vdW-DF3-opt2 predicts that neutral Vac_Ca (6-fold site) in Ca3Pd2 in P4/mbm, tetragonal (in the calcium-rich limit, using a cell of 30 atoms) (remark: doubtful: it includes the strain energy of another functional's geometry) has a formation energy E_f of 2.7 eV.